Simulation summary

free-standing ZrO₂ slab (parent phase: monoclinic P21/c, orientation: (-111), cation layers: 5), NH-for-O exchange at a coverage of 4 per 44 Å² on each surface | r²SCAN+rVV10 (remark: not checked against measurements) | surface stress along the 6.76 Å cell edge (tensile positive): 1.91 N/m | τ⊥ (surface stress normal to the 6.76 Å cell edge, tension positive): 2.17 N/m | magnitude of the surface stress fxy (x along the 6.76 Å cell edge): 0.20 N/m